MN15-L run on A15 Nb3Si (Pm-3n), uniaxial strain ε = +0.8% along [001] finished: density of states N(E) averaged over approximately E_F ± 0.2 eV = 1.260 states/eV per atom
HSE run on SnSr2As2 (Immm) finished: density of states N(E) averaged over approximately E_F ± 0.2 eV = 0.263 states/eV per atom
GGA-PBEsol run on T′-phase lanthanum cuprate, shear strain of +3.6% between the [100] and [001] directions finished: density of states N(E) averaged over approximately E_F ± 0.2 eV = 0.120 states/eV per atom, elastic strain energy = 2.719 meV/atom
GGA-PBEsol run on MnGeS4 (C2/m) finished: density of states N(E) averaged over approximately E_F ± 0.2 eV = 0.243 states/eV per atom, degree of spin polarisation around E_F = 9.71 %, max. atomic spin moment m_s = 3.088 μB
HISS+SOC run on IrFeYSi2 (I-4m2), under biaxial strain of -2% in the (001) plane finished: density of states N(E) averaged over approximately E_F ± 0.2 eV = 0.266 states/eV per atom, elastic strain energy = 14.77 meV/atom, average in-plane stress (tensile positive) = -7.853 GPa
HISS run on CdPt5Pd2 (I4/mmm), +3.6% shear strain between [001] and [100] finished: density of states N(E) averaged over approximately E_F ± 0.2 eV = 0.563 states/eV per atom, tangential stress = 2.405 GPa
HSE run on Ti4PbZnN2 (P-6m2) finished: density of states N(E) averaged over approximately E_F ± 0.2 eV = 0.430 states/eV per atom
HSE run on Zr2HfGaN4 (P2/m) finished: density of states N(E) averaged over approximately E_F ± 0.2 eV = 0.253 states/eV per atom
HSE run on CuMoTi6 (Pmmm) finished: density of states N(E) averaged over approximately E_F ± 0.2 eV = 0.912 states/eV per atom
r2SCAN+rVV10 run on TiTa2Si2C5 (P3m1), at 15 gigapascals finished: density of states N(E) averaged over approximately E_F ± 0.2 eV = 0.328 states/eV per atom
r²SCAN run on Sn2In3PtSr3 (P-62m), uniaxial strain ε = +0.5% along [0001] finished: density of states N(E) averaged over approximately E_F ± 0.2 eV = 0.371 states/eV per atom
BEEF-vdW run on Rh (rhodium) (R-3m) finished: density of states N(E) averaged over approximately E_F ± 0.2 eV = 1.696 states/eV per atom, mean Fermi speed = 3.682 10⁵ m/s
SCAN run on Sn3Si2 (R-3m), under biaxial strain of -2% in the (0001) plane finished: density of states N(E) averaged over approximately E_F ± 0.2 eV = 0.082 states/eV per atom
GGA-PBEsol run on AlZn3La (I4mm), uniaxial strain ε = -0.8% along [110] finished: density of states N(E) averaged over approximately E_F ± 0.2 eV = 0.442 states/eV per atom, elastic strain energy = 0.454 meV/atom, stress along the uniaxial loading direction (positive for tension) = -0.837 GPa
optPBE-vdW run on GdMn2Si2 (I4/mmm), -0.8% biaxial strain in the (001) plane finished: density of states N(E) averaged over approximately E_F ± 0.2 eV = 0.586 states/eV per atom, degree of spin polarisation around E_F = -9.78 %, max. atomic spin moment m_s = 6.743 μB, elastic strain energy = 1.445 meV/atom, average in-plane stress (tensile positive) = -1.803 GPa
GAM run on Cu3Pt5 (P4/mmm) finished: density of states N(E) averaged over approximately E_F ± 0.2 eV = 1.193 states/eV per atom
MS-B86bl run on Y2AsSb (P4/mmm) finished: density of states N(E) averaged over approximately E_F ± 0.2 eV = 0.100 states/eV per atom
GGA-PBEsol run on SnY3Mg2 (P-3m1), under biaxial strain of -2.4% in the (0001) plane finished: density of states N(E) averaged over approximately E_F ± 0.2 eV = 0.748 states/eV per atom, elastic strain energy = 13.74 meV/atom, average in-plane stress (tensile positive) = -3.684 GPa
BLYP run on WCu2MgN4 (I-42m), uniaxial strain ε = +3% along [100] finished: density of states N(E) averaged over approximately E_F ± 0.2 eV = 0.703 states/eV per atom
revTPSS run on LaFe2AlO6 (P4/mmm) finished: density of states N(E) averaged over approximately E_F ± 0.2 eV = 0.410 states/eV per atom, degree of spin polarisation around E_F = -39.95 %, max. atomic spin moment m_s = 2.696 μB
TM run on InPd6V (P4/mmm) finished: density of states N(E) averaged over approximately E_F ± 0.2 eV = 0.611 states/eV per atom, degree of spin polarisation around E_F = 42.29 %, max. atomic spin moment m_s = 0.950 μB
GGA-PBEsol run on Li3Pt2 (I4/mmm) finished: density of states N(E) averaged over approximately E_F ± 0.2 eV = 0.399 states/eV per atom, VRH shear modulus G = 25.91 GPa, Young's modulus E in the Hill approximation = 65.32 GPa, elastic stiffness constant C11 = 175.4 GPa, elastic stiffness constant C12 = 15.11 GPa, elastic stiffness constant C13 = 38.09 GPa
HSE03+SOC run on Pd2La3Ge2 (Immm) finished: density of states N(E) averaged over approximately E_F ± 0.2 eV = 0.677 states/eV per atom
DFT-LDA run on W2Zr3 (I4/mmm), uniaxial strain ε = +1.6% along [001] finished: density of states N(E) averaged over approximately E_F ± 0.2 eV = 1.441 states/eV per atom, elastic strain energy = 1.431 meV/atom, stress along the uniaxial loading direction (positive for tension) = 1.662 GPa
GGA-PBEsol run on CrNb7 (I4/mmm) finished: density of states N(E) averaged over approximately E_F ± 0.2 eV = 1.316 states/eV per atom
LAK run on TaVSiC3 (P3m1), under uniaxial strain of +1% in the [1-100] direction, other dimensions fixed finished: density of states N(E) averaged over approximately E_F ± 0.2 eV = 0.415 states/eV per atom
optB88-vdW run on RuRbCs2F6 (I4/m) finished: density of states N(E) averaged over approximately E_F ± 0.2 eV = 0.820 states/eV per atom, degree of spin polarisation around E_F = -99.98 %, max. atomic spin moment m_s = 0.798 μB
DFT-LDA run on PbHg4S5 (I4/mmm), at 0.5 GPa finished: density of states N(E) averaged over approximately E_F ± 0.2 eV = 0.279 states/eV per atom
r²SCAN run on CsCl-type zinc oxide finished: density of states N(E) averaged over approximately E_F ± 0.2 eV = 0.064 states/eV per atom
DFT-LDA run on CuMo2Ti (P4mm) finished: density of states N(E) averaged over approximately E_F ± 0.2 eV = 0.916 states/eV per atom, mean Fermi speed = 2.503 10⁵ m/s
LDA+U run on U2N3I3 (Pm) (remark: doubtful) finished: density of states N(E) averaged over approximately E_F ± 0.2 eV = 0.447 states/eV per atom, degree of spin polarisation around E_F = 26.92 %
GGA-PBEsol run on Pu4SeS3 (Pm-3m), +2.4% biaxial strain in the (001) plane, other dimensions held finished: density of states N(E) averaged over approximately E_F ± 0.2 eV = 3.322 states/eV per atom, degree of spin polarisation around E_F = 90.77 %, max. atomic spin moment m_s = 4.960 μB, average in-plane stress (tensile positive) = 4.814 GPa